First-principles data

Q: What does PBEsol on HSE06 geometries give for Ge on Al's site next to interstitial N in wurtzite AlN (space group P63mc) (charge -1, spin 1/2, about Cs symmetry, nucleus: N with 1 N at 1.47 Å, 1 Ge at 1.79 Å and 3 Al at 2.02 to 2.18 Å, part of the defect, 1.79 Å from the atom with the most spin) (remark: this charge is never the stable one)?
A: The ¹⁴N Fermi contact hyperfine constant is -2.91 MHz, the axial part b of the ¹⁴N hyperfine interaction (A∥ = a_iso + 2b) is 0.18 MHz, the e²Qq/h (¹⁴N) is 5.07 MHz and the net unpaired spin inside the atomic Voronoi polyhedron is -0.005 electrons.

Task: estimate the hybrid DFT (HSE06) result for a Si atom occupying a B lattice site complexed with a Be atom occupying a B lattice site (SiB–BeB) in h-boron nitride (space group P6₃/mmc) (at the measured lattice, charge -1, spin 1/2, about C1 symmetry, nucleus: N with 3 B at 1.44 to 1.45 Å, 3.17 Å from the atom with the most spin) (remark: this charge is never the stable one).
Answer: ¹⁴N Fermi contact hyperfine constant 13.1 MHz, axial part b of the ¹⁴N hyperfine interaction (A∥ = a_iso + 2b) 2.58 MHz, e²Qq/h (¹⁴N) -0.20 MHz, EFG asymmetry parameter η 0.06, net unpaired spin inside the atomic Voronoi polyhedron 0.064 electrons and s-orbital spin population in the atom's PAW sphere 0.005 electrons